First-principles data

## RbMnSe2 (C2/c)
SevenNet-0 (machine-learned potential) results
Debye temperature ΘD from the average sound velocity: 116.7 K